Computed values

gaseous SeO2F2⁺, doublet, cation of: difluorodioxoselenium
functional: ωB97X-D3(BJ)
angle O-Se-O: 114 °